Simulation summary

PBE+D3(BJ) run on Re2SSe3 (space group P3m1) finished: V/N = 18.4 Å³ per atom